DFT results

Formula; Space group; Functional; Result
HfO6Pd2; Pmn2_1, orthorhombic; r²SCAN; "crystal density 7.74 g/cm3; cohesive energy 5.05 eV/atom"
VWCu2; I4/mmm; r²SCAN; "crystal density 11.57 g/cm3; formation energy with respect to competing phases 199 meV atom⁻¹; cohesive energy 4.95 eV/atom; N(EF) 0.71 per eV per atom"
Mn3N3Ti; P4/nmm, tetragonal; r²SCAN; "crystal density 5.89 g/cm3; formation energy with respect to competing phases 7 meV atom⁻¹; cohesive energy 5.07 eV/atom; N(EF) 0.33 per eV per atom"
Ga2MnO6Sr; P2_1/c, monoclinic; r2SCAN+U; "crystal density 5.70 g/cm3; formation energy with respect to competing phases 75 meV atom⁻¹"
Ca2Se4Ti; P2_1, monoclinic; r²SCAN; "crystal density 3.97 g/cm3; formation energy with respect to competing phases 112 meV atom⁻¹; cohesive energy 4.48 eV/atom"
Mo2TeS7; P1; r2SCAN+rVV10; "crystal density 3.76 g/cm3; formation energy with respect to competing phases 54 meV atom⁻¹; cohesive energy 4.15 eV/atom"
BC2V3; Pmma, orthorhombic; r²SCAN; "crystal density 5.67 g/cm3; formation energy with respect to competing phases 38 meV atom⁻¹; cohesive energy 6.56 eV/atom; N(EF) 0.47 per eV per atom"
HfNb2O5; P-1, triclinic; r²SCAN; "crystal density 6.76 g/cm3; formation energy with respect to competing phases 68 meV atom⁻¹; cohesive energy 7.16 eV/atom"